{"compound": "Cu3Au-type VPt3", "experiment": "VPt3 (phase not stated): ordered moment 1 μB (for V, 1.7 K, atomically ordered)", "method": "optB86b-vdW+SOC", "N(E) within ~0.4 eV of E_F [states/eV per atom]": 1.063, "highest spin magnetic moment among all atomic sites [μB]": 1.392, "maximum on-site orbital magnetic moment (absolute value) [μB]": 0.036}
{"compound": "Sn2Mn2S3Te", "space_group": "#6", "method": "MACE-MPA-0 (machine-learned potential)", "cell volume per atom [Å^3/atom]": 27.0}
{"compound": "Ti3Zn2Ga", "space_group": "P4/mmm", "system": "+0.75% biaxial strain in the (001) plane", "method": "DFT (PBEsol)", "lowest Γ-point phonon frequency excluding acoustic modes (imaginary reported as negative) [cm⁻¹]": 108.1}
{"compound": "Sc3Cu2Sn3", "space_group": "P-62m", "method": "PET-OMat-S (machine-learned potential)", "Hill shear modulus [GPa]": 38.99, "polycrystalline Young's modulus (Hill) [GPa]": 99.19, "elastic stiffness c11 [GPa]": 121.8, "elastic stiffness c12 [GPa]": 35.81, "elastic stiffness c13 [GPa]": 62.15, "elastic stiffness c33 [GPa]": 89.56}